DFT results

With DFT-PBE, we obtain for ZrSi3C4 (P3m1) a crystallographic density Dx of 4.06 g/cm³, a formation energy with respect to competing phases of 274 meV atom⁻¹ and an atomisation energy per atom of 6.51 eV/atom.